Computed values

Calculations on V2CrFeKO9H (P2_1/m, #11) with a learned potential, on a structure that the potential relaxed and DFT didn't yield a MLIP-relaxed volume (no DFT relaxation) of 12.68 Å3/atom, a MLIP formation energy (MLIP-relaxed structure, no DFT relaxation) of -2.151 eV per atom and a MLP-predicted formation energy with respect to competing phases for a structure relaxed by the MLP only, without DFT of 32 meV per atom.